Within BEEF-vdW on rescaled rev-vdW-DF2 geometries, boron substituting for a single silicon atom 3.1 Å beneath the nickel-terminated (100) surface of delta-Ni2Si (indices refer to a cell with b < a < c) (remark: the same calculation in rev-vdW-DF2 missed its lab check on pure metals) is found to have a segregation energy (from the like site 3.5 Å deep, negative if this site is favored) of 0.10 eV.

Ta_Si in CoSi(100) (Co/Si-terminated, site depth 0.6 Å) was studied in RPBE on rescaled rev-vdW-DF2 geometries (remark: the same calculation in rev-vdW-DF2 missed its lab check on pure metals), where its segregation energy (from the like site 4.4 Å deep, negative if this site is favored) equals -0.40 eV.

Within PBEsol on r2SCAN geometries, Rh-site Bi at the (111) ISF in cubic metallic rhodium (Rh) [No. 225] (remark: not checked against measurements) is found to have a segregation energy (on the site nearest the fault plane, negative if bound) of -0.095 eV.

Within DFT (r2SCAN), In on Cu's site at the top of the slip by 1/6[11-2] on (111) in Cu [Fm-3m] (remark: not checked against measurements) is found to have a segregation energy (on the site nearest the fault plane, negative if bound) of -0.119 eV and a change in the fault energy per 1% of sites (estimated for a dilute random solution) of -5.7 mJ/m².

Manganese replacing aluminum at the prismatic stacking fault on the (11-20) plane in hexagonal aluminium nitride (AlN) [No. 186] (shift vector 1/2[1-101], supercell charge -1) was studied in HSE06 on r2SCAN geometries (remark: not checked against measurements), where its segregation energy (on the site nearest the fault plane, negative if bound) equals -0.314 eV.

Pt-site As at the (111) ISF in cubic platinum (Pt) [No. 225] was studied in PBEsol on r2SCAN geometries (remark: not checked against measurements; a lower structure may be missing; may be too low, as whole planes slid), where its segregation energy (on the site nearest the fault plane, negative if bound) equals -0.499 eV.

C in place of one Si atom 2.1 Å below the Sc-terminated ScSi(010) surface (axes c < a < b) was studied in BEEF-vdW on rescaled rev-vdW-DF2 geometries (remark: the same calculation in rev-vdW-DF2 missed its lab check on pure metals; reference state: run without spin, though it may be magnetic), where its segregation energy (from the like site 5.4 Å deep, negative if this site is favored) equals 0.04 eV.

C on Ga's site at the coherent twin boundary on (111) in GaSb [F-43m] (a rotation twin, charge +1) was studied in HSE06 on r2SCAN geometries (remark: not checked against measurements), where its segregation energy (on the site nearest the fault plane, negative if bound, from the side of the polar fault on which the guest's energy is lower) equals 0.009 eV and its segregation energy (on the lowest site near the fault, negative if bound, from the side of the polar fault on which the guest's energy is lower) equals -0.026 eV.

Within r2SCAN (VASP), Zn on Ga's site at the intrinsic stacking fault on (111) in GaP [F-43m] (charge -1) (remark: not checked against measurements; uncertain by about 0.005 eV from the potential step across the fault) is found to have a segregation energy (on the site nearest the fault plane, negative if bound, from the side of the polar fault on which the guest's energy is lower) of 0.010 eV and a segregation energy (on the lowest site near the fault, negative if bound, from the side of the polar fault on which the guest's energy is lower) of 0.002 eV.

Li replacing Zn at the coherent twin interface with (111) twin plane in cubic zinc telluride (ZnTe) [No. 216] (rotation-type twin, total supercell charge -1) was studied in PBEsol on r2SCAN geometries (remark: not checked against measurements), where its segregation energy (on the site nearest the fault plane, negative if bound, from the side of the polar fault on which the guest's energy is lower) equals 0.001 eV.

Within r2SCAN (VASP), Si-site S at the (111) ISF in cubic elemental silicon (Si) [No. 227] (net charge 0 e) (remark: not checked against measurements) is found to have a segregation energy (on the site nearest the fault plane, negative if bound) of -0.180 eV and a change in the fault energy per 1% of sites (estimated for a dilute random solution) of -4.3 mJ/m².

Al-site Rh at the (111) ISF in cubic aluminium (Al) [No. 225] was studied in RPBE on rescaled r2SCAN geometries (VASP) (remark: not checked against measurements; the reference site may not be converged), where its segregation energy (on the site nearest the fault plane, negative if bound) equals 0.090 eV and its segregation energy (on the lowest site near the fault, negative if bound) equals -0.071 eV.